First-principles data

formula & symmetry & system & theory & remark & apparent carrier density from the size of the mean Hall coefficient at 295 K [×10²² cm⁻³] & Hall mobility at 295 K per nm of mean free path [cm²/(V s)] \\
\hline
NaMo6Se8 & R-3 & r2SCAN structure & LAK + Boltzmann transport with a constant mean free path & the same calculation in r2SCAN missed its lab check & 0.535 & 2.38 \\